Computed values

Q: What does HSE06 give for an AuCu2InSn4(10-10) slab in P-3m1 (thickness t = 11.3 Å)?
A: The computed band gap is 0.00 eV.

Task: estimate the r2SCAN+D3(BJ)+SOC result for a neutral Hf-on-Zr antisite (site 2 of 4) in HfZr4Se7Te3 in P3m1 (45-atom cell).
Answer: density of states within about 0.4 eV of the Fermi level 0.208 states/eV per atom

Q: What does HSE06 give for Ni at the Pt position in PtPdF5 in C2/c (1-in-4 replacement)?
A: The net spin moment of the cell is 2 μB and the largest spin moment on one atom is 1.767 μB.

Q: What does HISS give for an InGa2Sb3(110) slab in Cmc2_1 (thickness t = 8.6 Å) (remark: doubtful: it includes the strain energy of another functional's geometry)?
A: The surface energy is 0.48 J/m².